DFT results

Within DFT (r2SCAN), K3LaSb2 [I-42d] is found to have a density ρ of 3.20 g/cm³, an energy relative to competing phases of 75 meV per atom and an E_coh per atom of 2.74 eV/atom.
Cs₂KSbBr₆ [Fm-3m, cubic] was studied in HSEsol, where its volume equals 40.0 Å^3/atom.
Within DFT (r2SCAN), EuSiF₆ [P4₂/mcm, tetragonal] (remark: the magnetic order is undecided) is found to have a magnetic moment per atom of 0.88 μ_B/atom.
permanganate of potash [Pnma, orthorhombic] was studied in DFT (r2SCAN), where its density ρ equals 2.80 g/cm³, its energy relative to competing phases equals 9 meV per atom and its E_coh per atom equals 4.13 eV/atom. Experimentally, KMnO4 (Pnma) has a density of 2.703 g/cm³ (293 K) and a cohesive energy of 2203.8 kJ/mol (298 K).
Cs2NiTe2 [Immm] was studied in r²SCAN+rVV10, where its density ρ equals 5.33 g/cm³, its energy relative to competing phases equals 59 meV per atom and its E_coh per atom equals 3.12 eV/atom.
Cs₂GeP₂ [Ibam, orthorhombic] was studied in DFT (r2SCAN), where its electronic contribution to the dielectric constant from r2SCAN equals 5.30.
Within DFT (r2SCAN), Ca₂P₂S₆ [P2₁/c, monoclinic] is found to have a density ρ of 2.50 g/cm³ and an E_coh per atom of 4.11 eV/atom.
Within DFT (r2SCAN), Li₂MgAl [Fm-3m, cubic] is found to have an elastic shear modulus of 29 GPa and an E-modulus of 68 GPa.
YAu₂Ga₂ [I4/mmm, tetragonal] was studied in DFT (r2SCAN), where its bulk modulus K equals 107 GPa.
sodium manganese(III) oxide [P2₁/c, monoclinic] was studied in r²SCAN+U, where its density ρ equals 4.29 g/cm³. In the lab, NaMnO2 (β, Pmmn) shows a density of 4.2 g/cm³.
hexagonal Gd2O3 [P-3m1] was studied in r²SCAN+rVV10, where its maximum local magnetic moment equals 6.83 Bohr magnetons, its saturation magnetization equals 0.00 T and its FM stabilisation energy against the most favourable competing order equals -5 meV per magnetic atom.
LuMg₂ [Fd-3m, cubic] was studied in DFT (r2SCAN), where its density ρ equals 5.01 g/cm³, its energy relative to competing phases equals -8 meV per atom, its E_coh per atom equals 2.63 eV/atom and its DOS at the Fermi level equals 0.81 per eV per atom.
Fe₃SbO₄(AsO₄)₂ [P1, triclinic] was studied in r²SCAN+U, where its magnetic moment per atom equals 0.00 μ_B/atom.
Within DFT (r2SCAN), monoclinic Ba₂BiSbO₆ is found to have an electronic contribution to the dielectric constant from r2SCAN of 4.90.
Within hybrid DFT (HSE06), NiFe₅O₈ [R-3m, rhombohedral] is found to have an electronic band gap at the HSE06 level of 0.80 eV.
Within DFT (r2SCAN), Tl₂AgSbSe₄ [R3m, rhombohedral] is found to have a calculated band gap of 0.00 eV.
Within DFT (r2SCAN), chromium monogermanide [Pnma, orthorhombic] (NM calculation) is found to have an elastic shear modulus of 92 GPa and an E-modulus of 234 GPa.
Within hybrid DFT (HSE06), KSrI3 [Pnma] is found to have a calculated band gap of 5.01 eV.
NaTaCl6 [P42/m] was studied in r²SCAN+rVV10, where its ΔEf equals -1.78 eV/atom. In the lab, NaTaCl6 (phase not stated) shows a formation enthalpy of -1288.6 kJ/mol (single crystal, 298 K).
LaPtGe [P-62m] was studied in DFT (r2SCAN), where its magnetic moment per atom equals 0.00 μ_B/atom.
UNb₂B₄ [Immm, orthorhombic] was studied in DFT-PBEsol, where its ΔEf equals -0.59 eV/atom.
Within r²SCAN+U, Sr2FeMoO6 [I4/m] is found to have a density ρ of 5.71 g/cm³ and a DOS at the Fermi level of 0.11 per eV per atom. Experiment gives it a density of 5714 kg/m³ (tetragonal double perovskite).
Within DFT-PBE, Ti2CSb2 [P63/mmc] is found to have a ΔEf of -0.56 eV/atom.
Within r²SCAN+rVV10, FeMoBr₆ [Cc, monoclinic] is found to have a ΔEf of -0.73 eV/atom.
Tl4BaSBr4 [I4/m] was studied in hybrid DFT (HSE06), where its calculated band gap equals 3.05 eV.
Within DFT (r2SCAN), YMnCo₄ [Cmmm, orthorhombic] is found to have a ΔEf of -0.12 eV/atom.
NaScTiF6 [P-31c] was studied in DFT (r2SCAN) (remark: the magnetic order is undecided), where its maximum local magnetic moment equals 1.34 Bohr magnetons, its saturation magnetization equals 0.19 T and its FM stabilisation energy against the most favourable competing order equals 0.0 meV per magnetic atom.
Within r²SCAN+U+rVV10, Ag₂CoI₄ [I-42m, tetragonal] is found to have a volume of 35.1 Å^3/atom.
Within r²SCAN+rVV10, TeO2 [Fdd2] is found to have a density ρ of 5.74 g/cm³, an energy relative to competing phases of 21 meV per atom and an E_coh per atom of 3.83 eV/atom. In experiments on TeO2 (P41212), the cohesive energy is 3.57 eV per atom (heats of formation). In experiments on TeO2 (paratellurite, P41212), the density is 5.99 g/cm³ (298 K).
Within r²SCAN+rVV10, CsCu₄Sb₂ [R-3m, rhombohedral] is found to have a magnetic moment per atom of 0.00 μ_B/atom.
VReCl₆ [R3, rhombohedral] was studied in r²SCAN+rVV10, where its FM stabilisation energy against the most favourable competing order equals -123 meV per magnetic atom.
Within hybrid DFT (HSE06), cubic double perovskite Ba₂ScTaO₆ is found to have a volume of 13.9 Å^3/atom.